| Compound | Space group | Case | Theory | Electron work function [eV] |
|---|---|---|---|---|
| V6O13(012) surface | Fmmm | terminated by 0.5 O (out of VO) over V | r²SCAN | 5.51 |
| Co2Pr2I(10-10) surface | P6_3/mmc | terminated by Co2I over 4 Pr | r²SCAN+rVV10 | 3.43 |
| Mo6Fe7 | R-3m | (0001) surface, ending in 2 Mo over Mo | r²SCAN | 4.41 |
| InZr6Sc(101) surface | P4/mmm | terminated by ScZr over 2 Zr | r²SCAN | 3.20 |